Ru(acac)2(CO)2* → Ru(acac)(CO)2* + acac* on Ru(0001) with 5.0 CH3 nm⁻² preadsorbed, 1.59 nm² cell, acac: acetylacetonate | harmonic transition-state theory on RPBE//rev-vdW-DF2 (remark: any barrier to entering the layer is left out; may be too fast, as any rise to the separated fragments isn't counted) | log10 γ (reaction probability per gas-phase collision with the surface, no blocking by the layer, 300 °C): -38.6
elementary step Mo(C6H6)2* → Mo(C6H6)* + C6H6* on Mo(110) at an H precoverage of 11.4 nm⁻², 1.75 nm² cell | harmonic transition-state theory on optB88-vdW//rev-vdW-DF2 (remark: the same calculation in rev-vdW-DF2 missed its lab check on clean surfaces' barriers; any barrier to entering the layer is left out; DFT didn't follow the whole path; may be too fast, as any rise to the separated fragments isn't counted) | log10 γ (reaction probability per gas-phase collision with the surface, no blocking by the layer, 300 °C): -0.3
reaction Rh(C2H4)2(Cp)* → Rh(C2H4)(Cp)* + C2H4* on Rh(100) | harmonic transition-state theory on RPBE//rev-vdW-DF2 (remark: an earlier saddle may be higher) | log10 of the fraction of gas-phase collisions with the surface that lead to reaction at 300 °C: -0.2